First-principles data

At the LDA level, Ruddlesden-Popper-type Ca3Hf2O7 ((001) film at -2% biaxial strain, space group Cmc21, the ideal Ruddlesden-Popper cell's axes a ≤ b, single domain at 0 K and fixed strain) (remark: not checked against measurements) shows a permittivity between fields of ±1 MV/cm (normal to the film) of 26.1, a polarization induced by 1 MV/cm (normal to the film) of 2.22 μC/cm² and an energy density stored at 1 MV/cm (normal to the film) of 1.10 J/cm³.
According to PBEsol, perovskite-phase SrHfO3 with Ta occupying 1 of the Hf sites and N occupying 1 of the O sites in 8 formula units (0 K clamped monodomain response, lowest-energy atomic arrangement found, zero-stress geometry in P1, axes apc ≤ bpc ≤ cpc) (remark: not checked against measurements; the cell is polar, so this may be a frozen ferroelectric's response) has a permittivity between fields of ±1 MV/cm (along a) of 34.7, a polarization induced by 1 MV/cm (along a, in the stiffer sense) of 2.98 μC/cm², an energy density stored at 1 MV/cm (along a, in the stiffer sense) of 1.49 J/cm³, a polarization induced by 1 MV/cm (along a, in the softer sense) of 2.99 μC/cm² and an energy density stored at 1 MV/cm (along a, in the softer sense) of 1.49 J/cm³.
According to LDA, perovskite SrTiO3 with 1 Ca for Ti and 1 O vacancy in 4 formula units (lowest arrangement found, stress-free, space group Cm, pseudocubic axes a ≤ b ≤ c, single domain at 0 K and fixed strain) (remark: the same calculation in r2SCAN+rVV10 missed its lab check; the perovskite cell is partly reconstructed; the cell is polar, so this may be a frozen ferroelectric's response; omits the quantum motion that keeps real SrTiO3 non-polar) has a permittivity between fields of ±1 MV/cm (along b) of 47.4, a polarization induced by 1 MV/cm (along b, in the stiffer sense) of 3.96 μC/cm², an energy density stored at 1 MV/cm (along b, in the stiffer sense) of 1.92 J/cm³, a polarization induced by 1 MV/cm (along b, in the softer sense) of 4.26 μC/cm² and an energy density stored at 1 MV/cm (along b, in the softer sense) of 2.12 J/cm³.
At the LDA level, Ruddlesden-Popper-type Sr5Ti4O13 ((001) film at -1% biaxial strain, space group Ccce, the ideal Ruddlesden-Popper cell's axes a ≤ b, single domain at 0 K and fixed strain) (remark: the same calculation in r2SCAN+rVV10 missed its lab check) shows a permittivity between fields of ±1 MV/cm (normal to the film) of 51.5, a polarization induced by 1 MV/cm (normal to the film) of 4.47 μC/cm² and an energy density stored at 1 MV/cm (normal to the film) of 2.23 J/cm³.
At the LDA level, oxygen-deficient Al-doped rutile TiO2 (2 Ti-site Al and 1 O vacancy in 8 f.u.) (monodomain (110) epilayer, +2% biaxial strain, most stable arrangement identified, sp. gr. Cm, ideal rutile crystal axes a ≤ b, constant-strain conditions at 0 K) (remark: the same calculation in r2SCAN+rVV10 missed its lab check; the field probably drives it into or near another form; the cell is polar, so this may be a frozen ferroelectric's response; undoped rutile TiO2 comes out much too soft) shows a permittivity between fields of ±1 MV/cm (normal to the film) of 134, a polarization induced by 1 MV/cm (normal to the film, in the stiffer sense) of 3.80 μC/cm² and an energy density stored at 1 MV/cm (normal to the film, in the stiffer sense) of 1.80 J/cm³.
According to LDA, a periodic (110) heterostructure of rutile-structured TiO2 and SiO2 (2 and 2 cation planes in turn, stress-free, space group Pma2, the ideal rutile cell's axes a ≤ b, single domain at 0 K and fixed strain) (remark: the same calculation in r2SCAN+rVV10 missed its lab check; functionals disagree on whether it's polar; the cell is polar, so this may be a frozen ferroelectric's response; its symmetry isn't settled; undoped rutile TiO2 comes out much too soft) has a permittivity between fields of ±1 MV/cm (normal to the layers) of 23.1, a polarization induced by 1 MV/cm (normal to the layers) of 1.95 μC/cm² and an energy density stored at 1 MV/cm (normal to the layers) of 0.94 J/cm³.
According to LDA, perovskite SrHfO3 with 2 Nb substituting for Hf and 1 Sr vacancy per 8 formula units (0 K clamped monodomain response, lowest-energy atomic arrangement found, zero-stress geometry in P1, axes apc ≤ bpc ≤ cpc) (remark: not checked against measurements; the cell is polar, so this may be a frozen ferroelectric's response) has a permittivity between fields of ±1 MV/cm (along b) of 40.4, a polarization induced by 1 MV/cm (along b, in the stiffer sense) of 3.47 μC/cm², an energy density stored at 1 MV/cm (along b, in the stiffer sense) of 1.73 J/cm³, a polarization induced by 1 MV/cm (along b, in the softer sense) of 3.51 μC/cm² and an energy density stored at 1 MV/cm (along b, in the softer sense) of 1.76 J/cm³.
At the PBEsol level, rutile TiO2 with 4 Mg for Ti and 8 Ta for Ti in 12 formula units (lowest arrangement found, stress-free, space group P42/mnm, the ideal rutile cell's axes a ≤ b, single domain at 0 K and fixed strain) (remark: the same calculation in r2SCAN+rVV10 missed its lab check; undoped rutile TiO2 comes out much too soft) shows a permittivity between fields of ±1 MV/cm (along c) of 32.0, a polarization induced by 1 MV/cm (along c) of 2.74 μC/cm² and an energy density stored at 1 MV/cm (along c) of 1.37 J/cm³.
According to LDA, MgO:Be (rock salt, 2 Be_Mg in 16 f.u.) (one quasi-random cell, (001) film at -2% biaxial strain, space group P1, pseudocubic axes a ≤ b, single domain at 0 K and fixed strain) (remark: not checked against measurements; r2SCAN+rVV10 misses the rise in permittivity seen in real (Be,Mg)O films) has a permittivity between fields of ±1 MV/cm (normal to the film) of 11.4, a polarization induced by 1 MV/cm (normal to the film) of 0.92 μC/cm² and an energy density stored at 1 MV/cm (normal to the film) of 0.46 J/cm³.
According to LDA, Ce-substituted anatase TiO2 (1 Ce on Ti sites per 8 formula units) (stress-free, space group Cmm2, the ideal anatase cell's axes a ≤ b, single domain at 0 K and fixed strain) (remark: the same calculation in r2SCAN+rVV10 missed its lab check; functionals give different space groups; the cell is polar, so this may be a frozen ferroelectric's response) has a permittivity between fields of ±1 MV/cm (along a) of 73.5, a polarization induced by 1 MV/cm (along a) of 6.42 μC/cm² and an energy density stored at 1 MV/cm (along a) of 2.88 J/cm³.
At the r2SCAN+rVV10 with PBEsol's Born charges and ε∞ level, perovskite SrTiO3 with 2 Sc substituting for Ti and 1 O vacancy per 4 formula units (most stable configuration found, fully relaxed cell, monoclinic Cm, pseudocubic a ≤ b ≤ c, monodomain, constant strain, T = 0 K) (remark: this method missed its lab check; omits the quantum motion that keeps real SrTiO3 non-polar) shows a permittivity between fields of ±1 MV/cm (along c) of 28.7, a polarization induced by 1 MV/cm (along c, in the stiffer sense) of 2.44 μC/cm², an energy density stored at 1 MV/cm (along c, in the stiffer sense) of 1.22 J/cm³, a polarization induced by 1 MV/cm (along c, in the softer sense) of 2.46 μC/cm² and an energy density stored at 1 MV/cm (along c, in the softer sense) of 1.23 J/cm³.
According to r2SCAN+rVV10 with PBEsol's Born charges and ε∞, perovskite CaHfO3 (stress-free, space group Pnma, pseudocubic axes a ≤ b ≤ c, single domain at 0 K and fixed strain) (remark: not checked against measurements) has a permittivity between fields of ±1 MV/cm (along a) of 34.5, a polarization induced by 1 MV/cm (along a) of 2.96 μC/cm² and an energy density stored at 1 MV/cm (along a) of 1.47 J/cm³.